crystal & symmetry & case & theory & result \\
\hline
Rh₅Cu & P-3m1, #164 & - & rVV10 & near-Fermi-level density of states (DOS, window half-width ≈ 0.2 eV) 1.335 states/eV per atom \\
monostrontium ruthenate & P6₃mc, #186 & at 20 GPa & GGA-PBEsol & near-Fermi-level density of states (DOS, window half-width ≈ 0.2 eV) 0.658 states/eV per atom \\
Ti₂ZnN & P6₃/mmc, #194 & - & r²SCAN & near-Fermi-level density of states (DOS, window half-width ≈ 0.2 eV) 0.487 states/eV per atom; G_Hill 103.0 GPa; Hill-averaged Young's modulus 251.9 GPa; elastic stiffness constant C11 311.9 GPa; elastic stiffness constant C12 72.01 GPa; elastic stiffness constant C13 82.14 GPa \\
Mg₂CoSn & P6₃/mmc, #194 & +1% biaxial strain in the (0001) plane, other dimensions held & TPSS & near-Fermi-level density of states (DOS, window half-width ≈ 0.2 eV) 0.601 states/eV per atom \\